{"formula": "Hf3Co2Pt2Si5", "sg": "Pmm2", "xc": "PBEsol", "formation energy from the elements [eV atom⁻¹]": -0.75}
{"formula": "MoPt4", "sg": "I4/mmm", "xc": "TM", "electronic DOS in a window of about ±0.2 eV centered on the Fermi energy [states/eV per atom]": 0.999}
{"formula": "Au4In3Sn3Sb2", "sg": "R3m", "case": "+1% isotropic strain within the (0001) plane", "xc": "HSE06", "electronic DOS in a window of about ±0.4 eV centered on the Fermi energy [states/eV per atom]": 0.376}
{"formula": "CaNi4O8", "sg": "R-3m", "xc": "LDA", "electronic DOS in a window of about ±0.4 eV centered on the Fermi energy [states/eV per atom]": 0.604, "near-EF spin polarization [%]": 27.30, "largest on-site spin moment [Bohr magnetons]": 1.228}
{"formula": "Zr2SnSSe5", "sg": "Cm", "case": "+1.6% isotropic strain within the (001) plane", "xc": "HSE06+D3(BJ)", "calculated band-gap energy [eV]": 0.43}
{"formula": "Ti2MnPt2CuMg2", "sg": "P-4m2", "xc": "PBEsol", "electronic DOS in a window of about ±0.2 eV centered on the Fermi energy [states/eV per atom]": 0.437, "Hill-averaged shear modulus GH [GPa]": 72.11, "aggregate Young's modulus Y (VRH) [GPa]": 187.5, "elastic stiffness constant C11 [GPa]": 265.6, "elastic stiffness constant C12 [GPa]": 84.49, "elastic stiffness constant C13 [GPa]": 124.4}
{"formula": "Al2W3Ni", "sg": "C2", "case": "at 8 GPa", "xc": "HSEsol", "calculated band-gap energy [eV]": 0.00}
{"formula": "MgZrHg", "sg": "P4/nmm", "xc": "BEEF-vdW", "elastic stiffness constant C44 [GPa]": 46.41}